Simulation summary

* AlN, complex of Al-site Sc and Al-site Si, charge 0, spin 1/2, about C1 symmetry, nucleus: Si with 4 N at 1.71 to 1.79 Å, part of the defect, 3.18 Å from the atom with the most spin: DD-PBE0 on HSE06 geometries (remark: the isotropic part lacks core polarization) Fermi-contact hyperfine coupling a for silicon-29 -36.0 MHz, axial spin-dipolar term b of the ²⁹Si A-tensor (A∥ = a_iso + 2b) -1.77 MHz
* gaseous [GaF3]2, name: gallium trifluoride dimer: G0W0@ωB97X-D3(BJ)//ωB97X-D3(BJ) ionisation energy of occupied level 1, counted from the highest, degenerate levels grouped 15.4 eV
* amorphous In-Ga mixed oxide with a molar In-to-Ga ratio of 2:1, O atom (bonded to 3 In and 1 Ga at 1.97 to 2.20 Å), quenched sample no. 8, free of defects: HSE06 on r2SCAN geometries (remark: such values missed their lab check; a learned potential made the glass) ¹⁷O quadrupole coupling constant (C_Q) 2.87 MHz
* gaseous InCl2(hmds)⁺, doublet, cation of: (bis(trimethylsilyl)amido)dichloroindium: ωB97X-D3(BJ) vibrational zero-point energy 6.302 eV
* aqueous conversion of [VO(C6H6O7)(OH)(H2O)] (distorted octahedral, singlet, ligand bound by 1 alcohol O and 2 carboxyl O, protonated at carboxyl O ×2) to [VO(C6H6O7)(OH)(H2O)] (octahedral, singlet, ligand bound by 1 alcohol O and 2 carboxyl O, protonated at carboxyl O ×2), ligand, in any protonation state: citrate: r2SCAN-D4/SMD//B3LYP-D4 with no outer waters (remark: not checked against measurements) change in standard Gibbs free energy at 25 °C 12.4 kJ/mol
* solid Fe(C10H12O)(CO)3 (C10H12O has SMILES CC(=O)C=CC1=CCCC=C1), P21/c molecular crystal with 4 formula units in the primitive unit cell: rev-vdW-DF2 (remark: this method missed its lab check on differences between like compounds; melting and decomposition are ignored; this method overstates metal-organics' vapor pressures, on average over tenfold; this functional's sublimation energies depend on the pseudopotentials) log10 of the vapor pressure in Pa at 25 °C -2.4, log10 of the vapor pressure in Pa at 75 °C 0.4, log10 of the vapor pressure in Pa at 125 °C 2.5, log10 of the vapor pressure in Pa at 175 °C 4.1, sublimation point at 1 Torr 388 K
* clean InN(000-1)-(2×2) with In adatoms, reaction GeH4(g) → GeH3* + H* (dissociative adsorption; GeH3 goes to the In adatom and H to the N rest atom) at an adatom and the nearest rest atom (bare In and bare N), surface cell area 1.30 nm²: HSE06-D3(BJ)//r2SCAN+rVV10 (remark: not checked against measurements) reactant adsorption energy (negative if bound) -0.54 eV, energy of the product relative to the separated reactants -3.56 eV
* monoclinic ZrO2 (space group P21/c), F on O's site next to Ga on Zr's site, charge -2, on the O site with 3 Zr at 2.05 to 2.16 Å, atom: Zr with 6 O at 2.05 to 2.25 Å and 1 F at 2.21 Å, 2.2 Å from the defect: PBEsol ΔSCF on r2SCAN geometries (remark: such values missed their lab check, which had only other elements; less sure, as charge may have moved towards the hole) Zr 3d core-level shift relative to the perfect crystal -0.62 eV
* Nb diffusion along the Σ3(112)[1-10] symmetric tilt GB in bcc Mo: RPBE (remark: the same calculation in r2SCAN missed its lab check) migration barrier of the Nb_Mo–V_Mo complex in the [1-10] direction 1.36 eV, migration barrier of the Nb_Mo–V_Mo complex in the [11-1] direction 1.24 eV
* hexagonal La2O3 (space group P-3m1), F on O's site next to a vacancy of O, in its lowest form at each charge: HSE06 (remark: the spin is unsure; the supercell may bias an open shell's anisotropy; not checked against measurements) lowest eigenvalue of the elastic dipole tensor in charge state -2, with the Fermi level at the VBM (positive for lattice expansion) 4.6 eV, middle principal elastic dipole moment at charge -2, Fermi level at VBM (sign convention: positive expands the crystal) 11.0 eV, elastic dipole tensor, max. principal value (q = -2, E_F at VBM, > 0 for expansion) 13.1 eV
* Ni interstitial in a-Si4O5N2, charge q = +1, E_F − E_VBM = E_g/2, mean of the per-cell minimum-energy sites: PBEsol on r2SCAN geometries (remark: not checked against measurements; a learned potential made the glass) solution energy with bulk nickel as the reference state 2.27 eV, incorporation energy relative to an isolated Ni atom -3.19 eV
* diamond-cubic Ge (space group Fd-3m), Sb on Ge's site next to a vacancy of Ge, at the measured lattice, charge -1, spin 1, about C3v symmetry, nucleus: Ge with 4 Ge at 2.45 to 2.50 Å, 2.5 Å from the atom with the most spin, mean of 6 alike: DD-PBE0 on HSE06 geometries (remark: the ground state is unsure; probably depends on the cell's size) net spin within the atom's Voronoi cell 0.050 electrons
* amorphous phase of In-Ga-Zn-O with 3:1:1 cation stoichiometry, H atom (of a hydroxyl; nearest O at 0.983 and 1.90 Å; its O has In at 2.13 Å (which has 5 O), In at 2.16 Å (5 O)) at interstitial H (charge -1; as a hydroxyl; nearest metals In at 2.4 Å, In at 2.7 Å, In at 2.7 Å, In at 3.0 Å and Ga at 3.2 Å): r2SCAN (remark: such values missed their lab check, which had only other elements; a learned potential made the glass; the structure isn't a minimum in HSE06; it may ionize in a larger cell; metals trap two of the electrons, and in HSE06 such forms are almost never as stable as charge +1) nuclear quadrupole coupling constant C_Q of ²H 0.243 MHz, asymmetry η_Q of the quadrupole coupling tensor 0.06
* ZnO, N interstitial, charge 0, spin 1/2, about Cs symmetry, nucleus: O with 4 Zn at 1.96 to 1.97 Å, 3.21 Å from the atom with the most spin, mean of 2 alike: DD-PBE0 on HSE06 geometries isotropic ¹⁷O hyperfine constant A_iso -2.33 MHz, A_dip(¹⁷O) (A∥ = A_iso + 2A_dip) -0.92 MHz, net spin within the atom's Voronoi cell 0.004 electrons
* bare tetragonal SrTiO3(001), SrO-ended, ordered monolayer of the thiol C6H6S (R-SH → RS* + H*, R = phenyl, H* on a surface anion), 3.3 molecules per nm², 1 per cell: rev-vdW-DF2 (remark: this kind of calculation missed its lab check) film thickness from the topmost atom of the uncoated substrate to the topmost atom of the monolayer, ignoring hydrogen 5.4 Å
* CH3C(O)CHC(CH2)O adsorbed on Ir(100): rev-vdW-DF2 minimum bond length from adsorbed-species carbon to surface iridium 2.12 Å, minimum bond length from adsorbed-species oxygen to surface iridium 2.12 Å, r_max(C–C), adsorbate-internal bonds 1.52 Å, longest carbon-oxygen bond length in the adsorbate 1.42 Å
* amorphous Ta2O5 surface with OH at an areal density of 4.7 nm⁻², surface O atom (bonded to 2 Ta, and to Al of the adsorbate; 1.9 Å below the adsorbate-free surface's top heavy atom) beside the adsorbed product of the step O-H* + AlMe2Cl → O-AlMeCl* + CH4, surface concentration Γ = 0.79 nm⁻²: r2SCAN+rVV10 (remark: one small patch, and a learned potential made the glass; the surface is metastable, as it has a lower form; the product may have lower forms) minimum O–Ta bond length 2.00 Å, longest O-Ta bond distance 2.02 Å, O–Al bond length to the adsorbate 1.90 Å
* Al(CH3CH(CH2)CH3)3Cl(ads) on Ni2Al3(10-11) (Al termination): r2SCAN+rVV10//rev-vdW-DF2 (remark: the same calculation in rev-vdW-DF2 missed its lab check) E_f (vs. Al(s), CH4(g), HCl(g), H2(g)) 5.22 eV
* Ru (space group P63/mmc, No. 194), F-S pair, with F off-centre on a vacant Ru site and S on the Ru site,, supercell size: 96 sites: r2SCAN (remark: this method missed its lab check on indium's pairs in Cu and Ag; may include binding to the vacancy beside F; the two sharing one site, which wasn't tried, may be lower; the interaction reaches far, so further shells and periodic images may matter) binding energy (most stable structure identified, positive for attraction and negative for repulsion) 1.414 eV
* gaseous ZnEtBr, name: bromo(ethyl)zinc: binary-encounter-Bethe (BEB) theory on G0W0 levels//ωB97X-D3(BJ) (remark: not checked against measurements) electron-impact ionization rate constant (Maxwellian EEDF, T_e = 2 eV) 3.7e-16 m³/s, electron-impact ionization rate constant (Maxwellian EEDF, T_e = 3 eV) 3.1e-15 m³/s, electron-impact ionization rate constant (Maxwellian EEDF, T_e = 5 eV) 1.9e-14 m³/s, electron-impact ionization rate constant (Maxwellian EEDF, T_e = 10 eV) 9.7e-14 m³/s
* gas-phase insertion Pt(MeCp)(CH3)3 + SiHCl → Pt(SiHClCH3)(MeCp)(CH3)2: ωB97X-D3(BJ) partial charge on the product's platinum atom (Hirshfeld scheme) 0.40 e, partial charge on the product's silicon atom (Hirshfeld scheme) 0.23 e
* diamond cubic Si (space group Fd-3m), Sb on Si's site next to interstitial C, net spin 1 μB at charge 0 and 0 μB at charge -1: HISS (remark: such values missed their lab check) vertical photoionization energy for electron emission from charge state -1 0.31 eV, vertical emission energy for radiative hole capture at charge state -1 1.12 eV
* monoclinic HfO2 (space group P21/c, No. 14), complex of O-site C and Hf-site La, charge -2, spin 1/2, on the O site with 4 Hf at a mean 2.20 Å, about C1 symmetry, nucleus: Hf with 6 O at 2.09 to 2.26 Å and 1 C at 2.20 Å, 2.2 Å from the atom with the most spin: DD-PBE0 on HSE06 geometries net spin within the atom's Voronoi cell 0.013 electrons
* alpha-quartz SiO2 (space group P3221, No. 154), B interstitial, total spin moment of 1 μB in the +2 charge state and 0 μB in the +1 charge state, with a metastable structure in the +1 charge state: r2SCAN (remark: one charge is never the lowest (negative U); such values missed their lab check) Franck–Condon shift d_FC in charge state +2, from the geometry of charge state +1 3.02 eV, Franck–Condon shift d_FC in charge state +1, from the geometry of charge state +2 2.35 eV